Simulation summary

Within B2GP-PLYP-D3(BJ)//ωB97X-D3(BJ), the electron-induced dipolar dissociation of gaseous InHBr into Br⁻ and InH⁺ (remark: not checked against measurements) is found to have a thermochemical threshold at 0 K of 6.91 eV.

A C atom (in C2H6Ga; bonded to 3 H and Ga; one of 2 alike) of reacted GaMe3 (split into C2H6Ga (on O) and CH3 (on Ga)) on amorphous InGaZnO4 with 6.9 OH per nm² (coverage 0.86 per nm²) was studied in r2SCAN+rVV10 (remark: one small patch, and a learned potential made the glass; the surface is metastable, as it has a lower form; other products may be lower), where its bond length d(C-H) equals 1.09 Å, its bond length d(C-Ga) equals 1.96 Å and its height h above the top non-H atom of the adsorbate-free slab equals 2.5 Å.

The 99 O atoms in a-InGaZnO (In:Ga:Zn = 2:1:1) (pristine structure from quench run 6) was studied in DFT (r2SCAN) (remark: not checked against measurements; a learned potential made the glass), where its std dev of initial-state ΔBE(O 1s) over atomic sites equals 0.32 eV, its most negative deviation of the initial-state oxygen 1s binding energy from its mean equals -0.91 eV and its maximum ΔEB(O 1s) (initial-state, relative to the atoms' mean) equals 0.85 eV.

Within rev-vdW-DF2, SiF2N(CH3)2(ads) on TaSi2(10-12) with Si termination is found to have a shortest adsorbate-to-substrate N–Si bond distance of 1.93 Å, a shortest adsorbate-to-substrate Si–Ta bond distance of 2.59 Å, a d_min(Si_ads-Si_surf) of 2.65 Å, a r(C–N) within the adsorbate of 1.49 Å, a r(N–Si) within the adsorbate of 1.92 Å and a r(Si–F) within the adsorbate of 1.62 Å.

MoCl5 adsorbed on a full inhibitor layer of HCOOH (bound by HCOOH → CHO2* + ½ H2; 7.4 per nm²), less one molecule per cell, on W (110), bare (A = 1.48 nm², P = 10 Pa) was studied in transition-state theory on r2SCAN+rVV10 (remark: not checked against measurements; with estimated vibrations), where its log10(θ) at adsorption-desorption equilibrium for the intact molecule, 400 °C, reactions ignored equals 0.0.

Within PBEsol on r2SCAN+rVV10 geometries, a freestanding ZrO2 membrane with (010) faces and 8 cation layers, derived from the antipolar orthorhombic Pbca polymorph (orientation given in the axes of a 10.1 × 5.3 × 5.1 Å cell, both faces clean) (remark: not checked against measurements) is found to have a surface energy γ (mean of both faces) of 1.57 J/m2, a total energy relative to the bulk m-phase (P21/c) of 355.7 meV per cation, an energy of the uncleaved crystal above the bulk monoclinic phase (space group P21/c) of 41.0 meV per cation and a magnitude of the vacuum-level step across the film of 0.00 eV.

Within r2SCAN + Boltzmann transport with a constant mean free path, B1 LaSe (r²SCAN geometry) (remark: this method missed its lab check; without dispersion, so weakly bound layers or chains may lie too far apart) is found to have a 295 K Hall concentration (unsigned, from the mean Hall coefficient) of 2.18 ×10²² cm⁻³ and a carrier Hall mobility normalised to a mean free path of 1 nm at 295 K of 2.33 cm²/Vs.

the reaction of the F⁻ anion with the silicon nitride model compound Si(OH)3-NH2 to break the Si–N bond under aqueous conditions (with 2 extra explicit water molecules and 1 M etchant, via an associative route) was studied in LC-ωPBE-D3(BJ)/SMD//B3LYP-D4 (remark: this method missed its lab check; ωB97M-V's Si-N barriers are far below those from measured etch rates), where its Δ‡G at 25 °C (greatest increase from the reactants or any preceding local minimum) equals 41.6 kJ mol⁻¹ and its log₁₀(k_TST/s⁻¹) per bond (25 °C, [etchant] = 1 M) equals 5.5.